First-principles data

Within DFT-HSE06, orthorhombic KLiBeH₄ (space group Pnma, No. 62) is found to have a calculated band gap of 5.23 eV.
Within DFT-HSE06, monoclinic Y₂HgO₄ (space group C2/m, No. 12) is found to have a calculated band gap of 3.72 eV.
orthorhombic KY₂CuSe₄ (space group Cmcm, No. 63) was studied in DFT-HSE06, where its calculated band gap equals 1.72 eV.
As measured, Ca3N2 (α, anti-bixbyite, Ia-3) has a band gap of 1.55 eV. Ca3N2 (space group C2/m) was studied in DFT-r2SCAN, where its calculated band gap equals 1.92 eV.